Relaxed structures from a DFT study of interstitial O near the interface of amorphous HfO2 on amorphous In2O3

They can include metastable forms and reference structures, such as a clean host or a free molecule. Learned potentials proposed many of the starting structures, and made any amorphous part.

A periodic cell (Hf40In52O159), relaxed in r2SCAN:
251
Lattice="11 0 0 0 11 0 0 0 26.2338" pbc="T T T"
O 10.883 9.486 0.013
Hf 7.724 8.132 0.221
Hf 5.612 5.454 0.344
O 9.531 7.145 0.276
O 5.835 9.454 0.271
O 10.994 4.575 0.414
O 3.92 6.424 0.526
In 9.836 0.227 0.633
O 1.066 0.825 0.57
In 1.823 5.689 0.551
O 7.728 0.871 0.751
O 2.724 3.671 0.996
O 2.794 9.663 1.113
In 5.726 0.329 1.4
In 0.764 2.909 1.42
In 4.313 8.272 1.403
O 3.779 1.261 1.599
O 6.529 7.159 1.65
O 8.67 9.343 1.667
O 9.907 1.981 1.889
In 10.732 8.312 1.896
In 7.925 2.848 2.052
O 5.586 4.585 2.123
O 1.521 7.227 2.07
In 2.122 0.137 2.448
O 6.096 2.002 2.648
In 4.185 3.054 2.704
O 1.011 4.735 2.898
O 8.244 4.688 3.083
O 0.207 10.164 3.07
O 5.633 10.147 3.231
O 1.371 1.938 3.291
In 7.5 9.16 3.336
O 4.269 7.475 3.384
In 6.483 5.932 3.465
In 10.155 5.326 3.615
O 10.012 7.444 3.73
In 2.366 6.418 3.777
In 10.292 1.407 3.913
O 8.252 1.954 4.084
O 3.497 4.5 4.177
O 7.148 7.567 4.515
O 2.692 10.535 4.488
In 6.339 0.921 4.566
O 4.34 1.983 4.647
In 1.57 3.589 4.663
O 10.424 3.402 4.762
In 4.247 9.024 4.839
O 7.9 10.4 4.95
In 0.807 9.572 5.044
O 2.25 8.022 5.268
O 6.404 4.994 5.415
In 8.286 3.573 5.47
O 1.258 5.576 5.552
In 8.951 7.507 5.65
O 10.714 0.441 5.688
O 9.225 5.479 5.672
In 4.791 3.694 5.818
In 3.204 0.846 6.121
O 6.687 2.374 6.2
O 5.11 10.671 6.151
O 1.832 2.525 6.429
O 10.374 8.863 6.472
O 4.624 7.893 6.63
In 8.997 10.526 6.67
In 10.749 4.909 7.003
In 2.62 6.698 6.976
In 6.017 6.314 7.141
O 4.175 5.175 7.236
O 7.584 7.872 7.195
O 9.629 3.072 7.409
In 0.326 1.56 7.521
O 4.211 2.309 7.464
O 1.883 10.849 7.566
In 6.011 1.337 7.848
In 5.736 9.299 7.867
O 1.568 4.974 8.106
O 7.41 10.739 8.085
O 10.074 6.417 8.318
O 10.13 0.073 8.398
In 2.967 3.573 8.55
O 7.282 5.127 8.575
O 1.692 7.65 8.559
In 0.37 9.23 8.559
O 4.713 10.917 8.977
In 8.26 7.128 9.09
O 5.937 7.614 9.115
O 1.51 2.111 9.344
In 8.706 3.465 9.317
In 2.669 0.292 9.557
O 6.63 2.366 9.573
In 0.712 6.005 9.693
O 9.546 8.841 9.687
O 10.479 4.282 9.971
In 8.623 10.78 10.009
O 4.061 4.159 10.178
In 6.047 4.472 10.167
O 1.356 9.935 10.386
O 9.31 1.762 10.617
In 5.576 0.826 10.815
O 6.65 10.004 10.856
In 0.354 2.782 11.09
O 7.9 7.266 11.191
In 5.689 7.97 11.17
O 3.6 1.089 11.291
O 7.849 4.257 11.262
O 3.58 7.411 11.283
O 0.454 7.122 11.405
O 1.693 4.689 11.48
O 5.736 5.859 11.761
In 9.678 8.243 11.773
In 1.977 8.582 11.83
In 3.653 5.387 11.952
O 8.964 10.242 12.116
In 8.285 2.583 12.396
O 6.676 1.249 12.487
O 1.008 1.618 12.783
O 10.216 3.65 12.843
In 7.658 5.808 12.783
In 0.245 5.444 12.864
In 3.056 2.195 12.987
O 4.431 3.685 13.127
O 5.822 8.667 13.195
O 0.206 9.009 13.247
In 7.083 10.31 13.186
O 9.518 6.749 13.351
O 3.073 9.09 13.531
In 10.242 10.823 13.635
O 9.241 1.609 14.017
O 7.215 3.604 14.116
O 1.546 3.995 14.24
O 3.982 6.068 14.161
O 3.663 1 14.57
Hf 0.133 2.652 14.598
O 6.697 6.089 14.641
O 0.875 6.474 14.577
Hf 4.462 8.098 14.673
Hf 5.366 4.355 14.802
O 8.919 9.377 14.801
In 2.202 10.457 14.793
Hf 10.517 7.915 15.002
O 6.926 0.381 15.131
O 0.485 0.557 15.159
Hf 2.421 5.503 15.524
Hf 7.925 2.299 15.583
O 9.687 3.696 15.647
O 1.113 8.854 15.751
O 3.569 3.86 15.918
O 6.031 8.473 15.873
O 8.993 6.475 15.955
O 3.804 9.792 16.058
Hf 4.918 0.647 16.173
O 5.894 2.654 16.205
O 3.314 7.217 16.288
Hf 6.961 6.92 16.517
O 9.129 0.996 16.585
O 0.906 2.462 16.589
Hf 8.156 10.21 16.565
O 5.602 5.383 16.75
O 10.093 6.832 16.946
O 10.162 9.811 17.181
Hf 9.392 4.746 17.312
Hf 0.083 0.744 17.449
O 1.738 5.095 17.381
Hf 2.345 8.617 17.364
O 6.229 10.72 17.447
O 8.014 3.263 17.482
O 3.691 1.22 17.614
Hf 2.552 3.131 17.644
O 7.973 8.407 17.649
O 1.647 10.49 17.856
Hf 6.223 4.021 18.015
O 7.656 5.662 18.227
O 0.824 7.607 18.268
O 4.395 3.456 18.563
O 10.611 4.441 18.806
Hf 9.991 8.593 18.784
O 8.356 10.467 18.852
O 1.501 1.69 18.969
O 10.082 1.55 19.079
Hf 6.521 9.713 19.129
O 3.28 9.069 19.178
O 5.886 7.817 19.285
Hf 2.948 0.191 19.378
Hf 1.232 5.835 19.383
O 2.128 3.902 19.645
O 3.183 6.236 19.619
O 9.057 7.213 19.923
O 4.986 10.807 19.902
O 6.142 4.482 20.086
Hf 0.238 2.933 20.154
Hf 7.173 6.414 20.222
O 10.485 9.881 20.25
Hf 8.928 0.596 20.446
Hf 4.086 3.691 20.529
Hf 4.045 7.677 20.503
O 7.21 1.803 20.625
O 0.511 7.397 20.698
O 3.658 1.731 20.817
O 7.144 10.219 21.098
O 0.297 4.903 21.205
O 1.941 10.744 21.197
O 8.449 5.125 21.286
O 9.58 2.49 21.37
O 5.511 6.705 21.494
Hf 5.633 0.796 21.57
Hf 0.843 9.101 21.73
Hf 7.465 3.492 21.847
Hf 9.909 6.526 21.849
O 1.091 2.462 22.009
O 3.197 4.723 22.003
O 7.82 7.582 22.021
O 2.797 8.062 22.028
O 5.381 2.863 22.169
O 9.323 0.111 22.391
O 10.021 8.521 22.657
O 4.262 10.911 22.734
Hf 2.476 1.054 22.821
Hf 8.054 9.547 22.891
Hf 1.324 4.434 23.038
O 6.467 4.795 23.193
O 0.659 6.445 23.236
Hf 10.236 1.776 23.297
Hf 6.49 6.808 23.39
O 6.787 0.331 23.537
O 8.213 2.787 23.541
Hf 4.45 4.389 23.625
O 6.171 8.833 23.658
O 0.815 0.578 23.817
O 3 2.81 23.825
O 1.173 9.026 23.814
O 9.225 6.266 23.91
O 4.562 6.433 23.943
O 10.766 3.638 24.027
Hf 2.633 7.303 23.994
O 2.509 5.22 24.529
Hf 5.033 10.297 24.545
Hf 10.485 7.857 24.691
O 8.591 9.003 24.811
O 3.141 0.416 24.868
O 3.538 8.897 24.915
O 9.361 1.116 25.032
Hf 7.433 1.762 25.114
In 9.405 4.732 25.335
O 6.898 6.549 25.422
O 4.997 3.868 25.513
O 5.484 1.117 25.599
O 1.302 7.383 25.613
Hf 1.791 10.068 25.559
In 3.545 2.228 25.882
O 7.826 3.607 26.209

A periodic cell (Hf40In52O159, charge -2), relaxed in r2SCAN:
251
Lattice="11 0 0 0 11 0 0 0 26.2338" pbc="T T T"
O 7.713 3.743 0.031
Hf 7.671 8.14 0.195
O 9.494 7.179 0.253
O 5.754 9.421 0.317
Hf 5.733 5.388 0.359
In 1.834 5.689 0.444
O 10.952 4.615 0.456
O 3.992 6.34 0.485
In 9.775 0.255 0.6
O 1.013 0.869 0.553
O 7.667 0.921 0.738
O 2.687 3.681 1.007
O 2.705 9.698 1.054
In 4.131 8.23 1.28
In 5.678 0.313 1.413
In 0.723 2.935 1.426
O 3.732 1.263 1.614
O 6.668 7.024 1.618
O 8.639 9.39 1.624
In 10.734 8.307 1.842
O 9.865 1.997 1.879
O 1.573 7.237 1.989
In 7.877 2.856 2.066
O 5.58 4.558 2.163
In 2.065 0.153 2.418
O 6.057 1.99 2.65
In 4.147 3.063 2.707
O 1.001 4.77 2.93
O 0.197 10.145 3.072
O 8.214 4.657 3.175
O 1.338 1.956 3.293
O 4.272 7.49 3.292
In 7.528 9.179 3.317
O 5.656 10.167 3.26
In 6.455 5.95 3.472
In 10.136 5.328 3.628
In 2.356 6.416 3.741
O 9.993 7.44 3.672
In 10.264 1.397 3.901
O 8.233 1.935 4.071
O 3.47 4.526 4.185
O 2.708 10.54 4.442
O 7.143 7.595 4.496
In 6.342 0.921 4.551
O 4.314 2.019 4.635
O 10.391 3.394 4.731
In 1.532 3.613 4.686
In 4.269 9.028 4.772
O 7.945 10.393 4.938
In 0.841 9.598 5.059
O 2.264 8.011 5.222
In 8.289 3.597 5.444
O 6.386 5.038 5.423
O 1.223 5.584 5.591
In 8.954 7.524 5.616
O 10.724 0.454 5.681
O 9.248 5.498 5.712
In 4.784 3.722 5.81
In 3.207 0.871 6.078
O 6.674 2.419 6.15
O 5.14 10.712 6.102
O 1.824 2.562 6.447
O 10.397 8.85 6.451
O 4.648 7.917 6.564
In 9.025 10.519 6.67
In 2.6 6.692 6.966
In 10.735 4.934 7.107
O 4.162 5.191 7.241
In 6.01 6.332 7.151
O 7.616 7.887 7.184
O 4.219 2.322 7.438
O 9.621 3.066 7.403
In 0.333 1.559 7.535
O 1.909 10.867 7.467
In 6.026 1.326 7.767
In 5.779 9.312 7.8
O 7.441 10.752 8.049
O 1.568 5.002 8.17
O 10.163 0.043 8.399
O 10.111 6.472 8.396
In 2.948 3.564 8.524
O 7.264 5.133 8.557
O 1.698 7.633 8.553
In 0.347 9.172 8.58
O 4.755 10.911 8.893
In 8.259 7.128 9.088
O 5.915 7.631 9.051
O 1.53 2.094 9.347
In 8.697 3.41 9.337
In 2.711 0.272 9.461
O 6.639 2.372 9.481
In 0.733 6.024 9.811
O 9.557 8.834 9.751
O 10.493 4.246 9.894
In 6.015 4.443 10.129
In 8.688 10.754 10.064
O 4.027 4.06 10.2
O 1.449 9.899 10.262
O 9.314 1.725 10.64
In 5.65 0.842 10.712
O 6.718 10.041 10.799
In 0.405 2.864 11.134
O 7.826 7.242 11.131
O 3.578 7.365 11.11
In 5.679 7.935 11.111
O 3.677 0.937 11.223
O 7.809 4.196 11.231
O 1.606 4.793 11.531
O 0.45 7.2 11.528
O 5.689 5.816 11.706
In 2.076 8.61 11.788
In 3.61 5.366 11.945
In 9.605 8.161 11.86
O 8.973 10.125 12.255
O 6.663 1.305 12.444
In 8.336 2.587 12.442
O 1.16 1.777 12.797
O 10.221 3.63 12.847
In 7.556 5.749 12.782
In 3.21 2.044 12.9
O 4.444 3.624 13.101
In 0.159 5.518 13.083
O 5.969 8.61 13.104
O 0.733 9.524 13.136
In 7.027 10.358 13.116
O 9.373 6.611 13.257
O 3.317 8.805 13.531
In 10.204 10.644 13.877
O 9.299 1.531 14.023
O 3.856 5.998 14.057
O 7.252 3.654 14.151
O 1.407 4.16 14.334
O 3.686 0.812 14.467
O 6.365 6.195 14.549
Hf 0.197 2.593 14.596
In 2.199 10.211 14.579
Hf 4.74 7.918 14.655
Hf 5.331 4.306 14.804
O 0.66 6.557 14.907
O 9.169 9.185 14.996
O 6.973 0.271 15.081
O 0.582 0.497 15.238
Hf 2.393 5.605 15.506
Hf 7.989 2.211 15.608
O 9.697 3.511 15.69
O 3.55 3.88 15.887
O 8.977 6.156 15.939
O 6.369 8.489 15.863
Hf 10.448 7.83 15.981
O 1.278 8.796 15.976
O 4.005 9.735 15.968
Hf 4.923 0.626 16.098
O 5.908 2.568 16.15
O 3.543 7.173 16.271
Hf 7.145 6.788 16.487
O 9.119 0.819 16.597
O 0.935 2.444 16.588
Hf 8.092 10.045 16.629
O 5.72 5.254 16.727
Hf 9.387 4.706 17.296
Hf 2.748 8.771 17.318
O 10.273 9.72 17.308
O 1.811 5.109 17.376
O 8.424 8.149 17.411
O 6.219 10.713 17.434
Hf 0.168 0.646 17.452
O 3.597 1.184 17.46
O 8.019 3.179 17.495
Hf 2.564 3.123 17.585
O 10.793 6.958 17.844
Hf 6.242 3.931 18.049
O 1.69 10.378 18.106
O 7.665 5.578 18.286
O 4.408 3.301 18.575
O 10.623 4.386 18.785
O 1.479 1.686 18.942
O 2.236 7.619 18.863
O 8.198 10.208 18.907
O 10.054 1.476 19.049
Hf 9.91 8.552 18.974
O 5.956 7.802 19.1
O 3.969 9.408 19.093
Hf 1.271 5.852 19.217
Hf 6.152 9.841 19.216
Hf 2.987 0.357 19.434
O 2.039 3.876 19.601
O 5.057 0.437 19.792
O 3.463 5.77 19.752
O 8.816 7.324 20.035
Hf 0.184 2.934 20.109
O 6.088 4.495 20.105
Hf 7.031 6.444 20.215
Hf 3.881 7.614 20.239
O 10.408 10.001 20.343
Hf 8.86 0.564 20.395
Hf 3.998 3.872 20.476
O 0.264 7.51 20.469
O 7.206 1.851 20.681
O 3.466 1.859 20.987
O 6.912 10.239 21.15
O 0.231 4.946 21.188
O 1.947 10.719 21.171
O 9.536 2.505 21.345
O 8.408 5.157 21.261
O 5.383 6.894 21.416
Hf 5.564 0.967 21.633
Hf 0.789 9.119 21.666
Hf 7.431 3.553 21.848
Hf 9.826 6.551 21.801
O 2.685 8.024 21.824
O 0.995 2.494 22.031
O 3.077 4.693 22.082
O 7.727 7.586 22.131
O 5.338 2.948 22.212
O 9.168 0.167 22.38
O 9.948 8.555 22.63
O 4.221 10.932 22.72
Hf 2.424 1.104 22.787
Hf 7.963 9.566 22.888
Hf 1.22 4.468 22.99
O 6.376 4.901 23.14
O 0.663 6.549 23.089
Hf 10.173 1.806 23.262
Hf 6.274 6.899 23.348
O 6.72 0.409 23.605
O 8.149 2.886 23.576
Hf 4.371 4.392 23.634
O 6.106 8.91 23.715
O 1.134 9.069 23.736
O 0.734 0.591 23.786
O 4.385 6.46 23.844
O 2.961 2.805 23.872
O 9.313 6.262 23.921
Hf 2.522 7.329 23.873
O 10.709 3.644 24.054
O 2.377 5.249 24.541
Hf 4.947 10.346 24.545
Hf 10.418 7.897 24.642
O 3.076 0.436 24.849
O 8.555 9.05 24.801
O 3.461 8.906 24.873
O 9.286 1.18 25.027
Hf 7.353 1.798 25.1
O 6.82 6.61 25.343
In 9.375 4.746 25.35
O 4.98 3.864 25.503
Hf 1.715 10.097 25.487
O 5.408 1.125 25.644
O 1.241 7.42 25.551
In 3.489 2.234 25.895
O 10.837 9.523 26.223

A periodic cell (Hf40In52O159, charge -2), relaxed in r2SCAN:
251
Lattice="11 0 0 0 11 0 0 0 26.2338" pbc="T T T"
O 7.714 3.771 0.045
O 10.842 9.518 0.043
Hf 7.665 8.14 0.231
Hf 5.727 5.379 0.338
O 9.477 7.124 0.277
O 5.771 9.426 0.328
O 10.96 4.579 0.481
In 1.84 5.647 0.545
O 3.98 6.355 0.475
O 1.054 0.875 0.556
In 9.789 0.24 0.655
O 7.708 0.91 0.805
O 2.708 3.656 1.019
O 2.701 9.724 1.081
In 4.1 8.236 1.29
In 5.704 0.32 1.431
In 0.747 2.899 1.423
O 3.765 1.263 1.626
O 6.673 7.002 1.619
O 8.656 9.366 1.653
O 9.898 1.981 1.918
In 10.783 8.308 1.861
O 1.638 7.269 2.042
In 7.909 2.856 2.076
O 5.582 4.566 2.153
In 2.109 0.161 2.458
O 6.089 1.999 2.677
In 4.181 3.056 2.722
O 1.054 4.791 2.919
O 0.226 10.16 3.098
O 8.248 4.658 3.175
O 1.374 1.962 3.302
O 4.314 7.51 3.315
O 5.692 10.184 3.293
In 7.555 9.19 3.354
In 6.485 5.944 3.468
In 10.175 5.33 3.618
O 10.048 7.442 3.689
In 2.408 6.429 3.782
In 10.3 1.402 3.932
O 8.265 1.944 4.101
O 3.516 4.527 4.203
O 7.188 7.584 4.509
O 2.744 10.545 4.478
In 6.373 0.933 4.585
O 4.352 2.017 4.663
O 10.438 3.411 4.728
In 1.579 3.618 4.684
In 4.319 9.037 4.811
O 7.976 10.4 4.973
In 0.878 9.595 5.072
O 2.323 8.025 5.266
O 6.431 5.035 5.428
In 8.322 3.606 5.454
O 1.276 5.594 5.586
In 8.998 7.524 5.637
O 10.764 0.454 5.704
O 9.289 5.502 5.707
In 4.825 3.724 5.831
In 3.247 0.868 6.117
O 5.175 10.711 6.146
O 6.712 2.424 6.193
O 1.862 2.546 6.435
O 10.441 8.854 6.467
O 4.709 7.926 6.617
In 9.066 10.519 6.695
In 2.665 6.695 6.984
In 10.784 4.935 7.086
In 6.085 6.34 7.161
O 7.668 7.895 7.215
O 4.233 5.205 7.259
O 9.661 3.074 7.386
In 0.377 1.568 7.543
O 4.253 2.329 7.466
O 1.944 10.857 7.521
In 6.062 1.351 7.826
In 5.823 9.318 7.863
O 1.634 4.994 8.136
O 7.479 10.767 8.085
O 10.207 0.057 8.415
O 10.15 6.468 8.381
In 3.016 3.579 8.57
O 7.334 5.151 8.576
O 1.75 7.639 8.566
In 0.412 9.197 8.591
O 4.788 10.928 8.942
In 8.325 7.146 9.147
O 6.021 7.634 9.124
O 1.584 2.101 9.345
In 8.742 3.451 9.312
In 2.743 0.277 9.518
O 6.679 2.395 9.544
O 9.611 8.848 9.747
In 0.791 6.008 9.765
O 10.562 4.241 9.852
In 8.698 10.777 10.05
O 4.119 4.121 10.205
In 6.101 4.495 10.178
O 1.491 9.885 10.328
O 9.354 1.769 10.603
In 5.657 0.852 10.784
O 6.713 10.031 10.833
In 0.435 2.845 11.099
O 7.916 4.299 11.243
O 3.63 7.358 11.168
In 5.736 7.957 11.178
O 3.681 1.006 11.27
O 7.98 7.26 11.25
O 1.698 4.749 11.481
O 0.483 7.115 11.492
O 5.772 5.851 11.772
In 2.106 8.566 11.837
In 9.762 8.272 11.883
In 3.683 5.358 11.978
O 9.004 10.226 12.159
In 8.354 2.632 12.378
O 6.721 1.309 12.474
O 1.112 1.691 12.748
O 10.264 3.695 12.813
In 7.658 5.831 12.881
In 3.169 2.065 12.992
In 0.273 5.502 12.996
O 4.449 3.625 13.127
O 0.524 9.254 13.108
O 5.928 8.663 13.164
In 7.112 10.346 13.158
O 9.51 6.861 13.501
O 3.274 8.811 13.604
In 10.302 10.774 13.718
O 9.287 1.56 13.924
O 7.27 3.721 14.103
O 3.945 6.002 14.138
O 1.546 4.065 14.247
O 3.69 0.788 14.519
Hf 0.215 2.623 14.567
O 6.458 6.238 14.606
Hf 4.761 7.936 14.747
In 2.2 10.213 14.67
Hf 5.365 4.345 14.816
O 0.771 6.463 14.791
O 9.116 9.376 14.826
O 6.95 0.274 15.092
O 0.616 0.567 15.163
Hf 10.277 7.755 15.401
Hf 7.922 2.181 15.484
Hf 2.424 5.526 15.539
O 9.672 3.459 15.569
O 1.035 8.813 15.803
O 6.425 8.509 15.859
O 3.583 3.877 15.951
O 9.152 6.056 16.011
O 5.873 2.551 16.086
O 3.843 9.701 16.119
Hf 4.912 0.558 16.188
O 3.427 7.175 16.323
O 9.121 0.889 16.497
O 0.933 2.545 16.576
Hf 7.229 6.843 16.619
Hf 8.185 10.093 16.616
O 5.779 5.273 16.727
O 8.846 8.127 17.127
Hf 9.397 4.512 17.25
Hf 2.368 8.603 17.307
Hf 0.107 0.785 17.433
O 8.006 3.054 17.395
O 1.756 5.116 17.398
O 10.249 9.975 17.387
O 6.264 10.664 17.455
O 3.645 1.243 17.559
Hf 2.588 3.138 17.67
O 1.662 10.469 17.893
Hf 6.294 3.903 17.996
O 0.698 7.497 18.073
O 7.829 5.454 18.232
O 6.511 7.684 18.442
O 4.412 3.481 18.62
O 10.622 4.451 18.797
Hf 10.107 8.655 18.916
O 8.29 10.114 18.916
O 10.001 1.564 19.043
O 1.443 1.704 18.969
O 3.257 8.991 19.2
Hf 6.363 9.656 19.242
Hf 1.163 5.829 19.31
Hf 2.868 0.219 19.384
O 2.081 3.947 19.635
O 3.176 6.177 19.628
O 4.891 -0.001 19.705
O 6.233 4.56 19.929
O 8.977 7.321 19.925
Hf 0.19 2.949 20.142
Hf 7.044 6.556 20.105
Hf 4.109 4.369 20.425
O 10.468 10.045 20.356
Hf 8.837 0.601 20.459
O 7.149 1.967 20.51
O 0.44 7.556 20.571
O 5.722 8.372 20.64
Hf 3.888 7.718 20.666
O 3.484 1.77 20.846
O 7.073 10.501 21.143
O 0.203 4.978 21.183
O 8.381 5.2 21.245
O 1.97 10.705 21.247
Hf 5.399 1.119 21.259
O 9.533 2.491 21.352
O 5.175 6.148 21.352
Hf 7.402 3.597 21.812
Hf 9.796 6.58 21.807
Hf 0.749 9.167 21.797
O 1.003 2.515 22.04
O 5.263 3.151 21.96
O 7.691 7.54 22.04
O 2.976 4.731 22.058
O 2.661 8.134 22.137
O 9.236 0.154 22.421
O 9.902 8.55 22.636
O 4.474 0.196 22.76
Hf 2.496 1.15 22.752
Hf 7.923 9.583 22.908
Hf 1.185 4.509 23.032
O 0.612 6.54 23.172
Hf 10.193 1.798 23.291
O 6.452 4.799 23.313
Hf 6.33 6.802 23.342
O 8.053 2.679 23.465
Hf 4.362 4.414 23.572
O 6.022 8.829 23.6
O 0.805 0.602 23.778
O 3.002 2.824 23.847
O 4.401 6.472 23.83
O 9.225 6.269 23.908
O 1.044 9.049 23.882
O 6.97 0.109 24.01
O 10.624 3.684 24.03
Hf 2.51 7.318 24.062
O 2.382 5.225 24.57
Hf 5.024 10.338 24.553
Hf 10.389 7.869 24.683
O 3.137 0.436 24.813
O 8.546 8.971 24.807
O 3.453 8.923 24.953
O 9.399 1.276 25.117
Hf 7.409 1.749 25.136
O 6.788 6.647 25.338
In 9.37 4.81 25.41
O 4.935 3.904 25.472
Hf 1.719 10.181 25.508
O 5.435 1.172 25.664
O 1.177 7.328 25.656
In 3.539 2.245 25.881

A periodic cell (Hf40In52O159, charge -1, net moment 1 μB), relaxed in r2SCAN:
251
Lattice="11 0 0 0 11 0 0 0 26.2338" pbc="T T T"
O 10.893 9.5 0.018
Hf 7.719 8.159 0.208
O 5.851 9.491 0.245
Hf 5.527 5.521 0.298
O 9.529 7.169 0.275
O 10.977 4.584 0.413
In 9.845 0.237 0.632
O 1.078 0.844 0.566
In 1.785 5.715 0.608
O 3.853 6.495 0.556
O 7.739 0.869 0.747
O 2.714 3.692 0.995
O 2.803 9.685 1.121
In 5.733 0.363 1.383
In 0.761 2.918 1.413
In 4.347 8.324 1.45
O 3.783 1.286 1.593
O 6.474 7.245 1.658
O 8.667 9.349 1.672
O 9.907 1.99 1.885
In 10.707 8.34 1.91
In 7.932 2.877 2.033
O 5.563 4.64 2.078
O 1.487 7.267 2.106
In 2.126 0.159 2.452
O 6.099 2.041 2.631
In 4.188 3.09 2.689
O 1.013 4.765 2.888
O 8.25 4.743 3.002
O 0.193 10.2 3.076
O 5.616 10.164 3.199
O 1.369 1.959 3.286
In 7.474 9.166 3.33
In 6.492 5.942 3.442
O 4.245 7.505 3.417
In 10.147 5.341 3.613
O 10.001 7.459 3.742
In 2.353 6.45 3.8
In 10.282 1.419 3.907
O 8.242 1.998 4.08
O 3.493 4.518 4.174
O 7.144 7.572 4.513
O 2.675 10.558 4.494
In 6.333 0.947 4.56
O 4.341 2.001 4.636
O 10.419 3.418 4.734
In 1.564 3.609 4.661
In 4.227 9.045 4.871
O 7.893 10.43 4.923
In 0.792 9.598 5.053
O 2.232 8.048 5.296
O 6.415 5 5.402
In 8.299 3.57 5.515
O 1.255 5.588 5.561
O 10.7 0.468 5.691
O 9.229 5.483 5.673
In 8.946 7.512 5.658
In 4.794 3.711 5.81
In 3.199 0.867 6.128
O 5.094 10.679 6.141
O 6.682 2.378 6.213
O 1.82 2.542 6.427
O 10.357 8.885 6.467
O 4.617 7.91 6.653
In 8.985 10.542 6.66
In 10.748 4.935 7.035
In 2.621 6.716 6.995
In 6.018 6.328 7.149
O 4.178 5.189 7.228
O 7.58 7.88 7.2
O 9.616 3.09 7.4
In 0.324 1.572 7.534
O 4.205 2.333 7.453
O 1.877 10.873 7.578
In 5.997 1.361 7.877
In 5.731 9.319 7.896
O 1.576 5.003 8.12
O 7.399 10.763 8.054
O 10.077 6.457 8.317
O 10.122 0.087 8.396
In 2.963 3.586 8.553
O 7.274 5.132 8.585
O 1.682 7.67 8.563
In 0.361 9.243 8.592
O 4.699 10.94 8.981
In 8.261 7.152 9.109
O 5.933 7.615 9.115
In 8.683 3.481 9.327
O 1.51 2.129 9.352
In 2.658 0.299 9.587
O 6.61 2.378 9.602
In 0.719 6.035 9.721
O 9.547 8.849 9.69
O 10.473 4.307 9.912
In 8.615 10.799 9.997
O 4.04 4.174 10.184
In 6.03 4.484 10.188
O 1.379 9.918 10.422
O 9.305 1.806 10.608
O 6.672 10.003 10.779
In 5.582 0.799 10.865
In 0.342 2.848 11.085
O 7.9 7.293 11.2
O 3.541 7.387 11.202
In 5.652 7.992 11.166
O 3.601 1.084 11.318
O 7.835 4.285 11.288
O 0.418 7.131 11.438
O 1.647 4.736 11.501
O 5.714 5.883 11.752
In 9.672 8.275 11.819
In 2 8.559 11.902
In 3.634 5.397 11.975
O 9.023 10.295 12.047
In 8.278 2.608 12.415
O 6.736 1.203 12.498
O 0.964 1.6 12.738
O 10.219 3.684 12.836
In 7.617 5.867 12.803
In 0.184 5.513 12.927
In 3.032 2.204 13.008
O 4.437 3.669 13.102
O 5.796 8.727 13.139
In 7.189 10.267 13.249
O 0.271 9.034 13.251
O 9.448 6.814 13.431
In 10.388 10.909 13.488
O 3.158 8.912 13.614
O 9.273 1.621 14.008
O 7.232 3.645 14.168
O 1.576 3.957 14.19
O 3.966 6.035 14.182
O 3.674 0.988 14.555
Hf 0.137 2.657 14.585
O 6.527 6.21 14.59
O 8.988 9.528 14.609
O 0.755 6.456 14.705
Hf 5.353 4.358 14.806
Hf 4.675 8.039 14.818
In 2.287 10.377 14.757
O 6.938 0.435 15.124
O 0.569 0.566 15.137
Hf 10.459 8.036 15.148
Hf 2.376 5.496 15.497
O 6.746 8.71 15.499
Hf 7.959 2.261 15.595
O 9.722 3.707 15.626
O 1.168 8.889 15.751
O 3.578 3.851 15.928
O 3.897 9.778 16.053
Hf 4.939 0.64 16.168
O 3.142 7.19 16.245
O 5.926 2.601 16.25
O 9.266 6.602 16.305
Hf 7.086 6.888 16.515
Hf 8.104 10.099 16.472
O 9.179 0.893 16.56
O 0.9 2.478 16.6
O 5.758 5.248 16.699
O 5.351 7.826 16.812
O 10.035 9.384 16.927
Hf 9.426 4.789 17.274
Hf 0.11 0.79 17.385
O 1.722 5.062 17.375
Hf 2.291 8.557 17.393
O 6.261 10.727 17.44
O 8.095 3.25 17.463
O 3.664 1.181 17.603
Hf 2.585 3.14 17.644
O 7.837 8.393 17.846
O 1.527 10.433 17.907
Hf 6.285 3.943 18.018
O 0.68 7.524 18.169
O 7.658 5.626 18.26
O 4.418 3.439 18.564
O 10.612 4.475 18.805
Hf 9.901 8.626 18.81
O 8.477 10.435 18.808
O 10.107 1.56 19.047
O 1.517 1.698 18.953
Hf 6.574 9.698 19.103
O 3.203 9.043 19.232
Hf 2.937 0.17 19.364
Hf 1.224 5.843 19.371
O 2.141 3.911 19.646
O 3.179 6.259 19.589
O 5.89 7.889 19.561
O 9.117 7.145 19.916
O 4.98 10.79 19.873
Hf 0.252 2.941 20.13
O 6.162 4.461 20.097
Hf 7.174 6.395 20.221
O 10.489 9.881 20.264
Hf 8.955 0.605 20.426
Hf 4.1 3.695 20.525
O 7.218 1.81 20.592
Hf 4.051 7.653 20.553
O 0.566 7.407 20.699
O 3.666 1.725 20.801
O 7.188 10.255 21.055
O 0.3 4.912 21.204
O 1.942 10.749 21.209
O 9.597 2.49 21.344
O 8.436 5.136 21.342
Hf 5.629 0.789 21.517
O 5.481 6.564 21.571
Hf 0.863 9.098 21.739
Hf 7.46 3.484 21.845
Hf 9.928 6.524 21.848
O 1.099 2.465 22.001
O 3.201 4.725 22.004
O 7.812 7.602 21.987
O 2.822 8.05 22.093
O 5.384 2.86 22.154
O 9.339 0.115 22.376
O 10.031 8.518 22.65
O 4.28 10.919 22.719
Hf 2.491 1.061 22.812
Hf 8.052 9.552 22.873
Hf 1.33 4.44 23.036
Hf 10.251 1.773 23.28
O 6.498 4.744 23.269
O 0.64 6.439 23.257
Hf 6.54 6.771 23.386
O 6.804 0.299 23.528
O 8.233 2.741 23.509
Hf 4.461 4.391 23.622
O 6.176 8.805 23.647
O 0.835 0.581 23.817
O 3.007 2.816 23.822
O 1.174 9.022 23.832
O 9.184 6.286 23.903
O 10.762 3.642 24.016
Hf 2.654 7.297 24.044
O 4.614 6.41 24.061
O 2.514 5.222 24.523
Hf 5.053 10.298 24.53
Hf 10.485 7.867 24.693
O 8.596 9.019 24.8
O 3.16 0.422 24.861
O 3.546 8.911 24.926
O 9.385 1.102 25.021
Hf 7.457 1.748 25.1
In 9.399 4.74 25.317
O 4.969 3.883 25.529
O 6.918 6.551 25.451
O 5.498 1.135 25.576
O 1.292 7.377 25.627
Hf 1.803 10.084 25.558
In 3.543 2.24 25.877
O 7.864 3.568 26.173
